DFT results

Within harmonic transition-state theory on RPBE//rev-vdW-DF2, the reaction HCOOH* → COOH* + H* on Pt(111) is found to have a log10 of the forward rate constant in s⁻¹ (200 °C) of 6.8, a log10 of the forward rate constant in s⁻¹ (300 °C) of 7.9, a log10 of the forward rate constant in s⁻¹ (400 °C) of 8.7, a log10 of the backward rate constant in s⁻¹ (300 °C, per site at unit coverages) of 5.3 and a log10 of the reaction probability per collision from the gas (300 °C) of -9.1. Within HSE06 on r2SCAN geometries, a Ga atom (bonded to 5 O; 3.49 Å from the defect) at an O vacancy with one H 2.9 Å away (charge -1; as H on metal; the missing O was bonded to 3 In; the metals nearest to the vacant site are In at 1.9 Å, In at 1.9 Å, In at 2.0 Å, Zn at 2.9 Å and Ga at 3.5 Å) in amorphous InGaZnO4 (cooled at 3 K/ps) (remark: such values missed their lab check; a learned potential made the glass; metals trap two of the electrons, and in HSE06 such forms are almost never as stable as charge +1; includes a lasting rearrangement of the glass) is found to have a quadrupole coupling C_Q of ⁷¹Ga of -22.0 MHz. An O atom (neighbours Ga at 1.84 Å (which has 4 O), Ga at 1.88 Å (5 O), In at 2.09 Å (4 O); 2.92 Å from the defect) at an O vacancy with one H 3.9 Å away (charge 0; as H on metal; the missing O was bonded to 1 In and 2 Ga; the metals nearest to the vacant site are Ga at 1.8 Å, In at 1.8 Å, Ga at 2.3 Å, In at 3.3 Å and Ga at 3.5 Å) in In-Ga-O in the amorphous phase (In:Ga at. ratio 1:5) was studied in LAK on r2SCAN geometries (remark: a learned potential made the glass; this form is never the stable one in HSE06), where its net s spin on the atom (in its PAW sphere) equals 0.006 electrons and its net p spin on the atom (in its PAW sphere) equals 0.061 electrons. Within PBEsol + SOC + Landauer transport, the P-decorated Σ5 (310)[001] symmetric tilt grain boundary in bcc W (interstitial occupancy, solute areal density of 3.15×10¹⁴ cm⁻²) (remark: the same calculation in r2SCAN missed its lab check on pure metals' clean boundaries; the solute changed the boundary's structure; may not be converged) is found to have a specific resistance added to the clean boundary's of 0.090 fΩ m², a specific resistance of 1.33 fΩ m², a mean electron reflection probability of 51.8 % and a Landauer conductance per area of 0.3891 ×10¹⁵ S/m². AbC CaB-stacked SnSSe on ZrS$_{2}$, with SnSSe ordered Se-Sn-S from the bottom (bottom-up stacking notation, uppercase anions, strained into a commensurate 1×1 cell) was studied in rev-vdW-DF2 (remark: not checked against measurements), where its electrostatic potential step (vacuum above minus below) equals -173.4 mV. the dissociation of adsorbed Ir(CH$_{2}$CHCH$_{2}$)(CO)$_{3}$ into adsorbed Ir(CH$_{2}$CHCH)(CO)$_{3}$ and H on Ir(111) was studied in RPBE//rev-vdW-DF2 (remark: the barrier may be far too high, as the path may not begin at the reactant's lowest pose; it probably has a faster way to split), where its energy of the transition state relative to the gas-phase reactant equals -0.97 eV. ZrC in Fm$\bar{3}$m ([100] tensile deformation with full transverse and shear relaxation) was studied in r²SCAN, where its volume change (at 1% tensile strain) equals 0.6 %, its volume change (at 2.5% tensile strain) equals 1.6 %, its volume change (at 5% tensile strain) equals 3.2 % and its volume change (at 7.5% tensile strain) equals 4.9 %. A Ga atom (bonded to 4 O; 3.05 Å from the defect) at an O vacancy (charge +2; the missing O was bonded to 3 Ga; nearest metals Ga at 2.3 Å, Ga at 2.3 Å, Ga at 2.9 Å, Zn at 3.0 Å and Ga at 3.0 Å) in amorphous In-Ga-Zn oxide (In:Ga:Zn = 1:4:1) was studied in r²SCAN (remark: not checked against measurements; a learned potential made the glass; includes a lasting rearrangement of the glass; without the cell's charged background, about 0.2 eV higher per unit of positive charge; with the core hole its sign may differ), where its initial-state Ga 1s binding-energy shift (relative to its element's mean in the defect-free film) equals 0.07 eV and its initial-state Ga 1s binding-energy shift (relative to the same atom without the defect) equals -0.28 eV.